compound	space group	case	theory	result
tri-alpha-PbO2-type zinc tantalate	-	hole carriers	HSE06+SOC	Seebeck coefficient (1e+18 cm⁻³ doping, 300 K) 688 uV/K; Seebeck coefficient (1e+19 cm⁻³ doping, 300 K) 490 uV/K; Seebeck coefficient (1e+20 cm⁻³ doping, 300 K) 299 uV/K; Seebeck coefficient (1e+21 cm⁻³ doping, 300 K) 141 uV/K
Y2Sn5	Pmmn	-	r2SCAN meta-GGA	Y RMS displacement per axis at 298 K 0.085 Å; Sn RMS displacement per axis at 298 K 0.098 Å
La3Nb2N6	I4/mmm	-	r2SCAN meta-GGA	first moment of the normalized lanthanum partial phonon density of states 118 cm⁻¹; first moment of the normalized niobium partial phonon density of states 239 cm⁻¹; first moment of the normalized nitrogen partial phonon density of states 415 cm⁻¹
KTlO2	R-3m	-	r2SCAN meta-GGA	first-neighbor distance r(Tl–O) 2.32 Å; first-neighbor distance r(K–O) 2.72 Å
ZrMoO4	I41/amd	-	r2SCAN+U	theoretical E_g^dir 3.19 eV
corundum-type Co4Nb2O9	-	-	r2SCAN+U and HSE06	frequency of the strongest IR mode 566 cm⁻¹; highest infrared intensity among the vibrational modes 4633 km/mol; total IR intensity 15148 km/mol; maximum polar-mode LO frequency ω_LO 769 cm⁻¹
chalcopyrite AIS	-	-	HSE06+SOC	intrinsic σ/τ along the a axis at 900 K 0.00056 ×10¹⁸ per Ω m s; undoped electrical conductivity over relaxation time along the c axis at 900 K 0.00059 ×10¹⁸ per Ω m s
PrZn2Al2	I4/mmm	-	r2SCAN meta-GGA	Pr RMS displacement per axis at 0 K 0.034 Å; Zn RMS displacement per axis at 0 K 0.045 Å; Al RMS displacement per axis at 0 K 0.054 Å